We ran r²SCAN+rVV10 on orthorhombic RbAg2NbS4 [I222, No. 23] and found that its shear modulus μ is 8 GPa and its Young's modulus of elasticity is 23 GPa.